When AgScMoO₅ [#143] is calculated with the learned potential PET-MAD, at its own relaxed structure and not DFT's, the MLIP-relaxed volume is 13.10 Å^3/atom, the formation energy ΔE_f with structures relaxed and evaluated by a machine-learned interatomic potential is -2.246 eV/atom and the MLIP energy above competing phases (MLIP-relaxed structures) is 86 meV/atom.